DFT results

compound  space group  method  L* (CIELAB colour)  a* (CIELAB colour)  CIE 1976 b* coordinate  CIELAB chroma C*
Y3Mg2Pd3  P6_3/mcm  r2SCAN  81  -2  15  15
Ba2NiIr3Sn4  P-4m2  r2SCAN  80  -3  10  11
Y6SnGe2Te3  C2/m  r2SCAN+rVV10  67  1  3  3
CuP  Cmcm  r2SCAN  67  -3  -4  5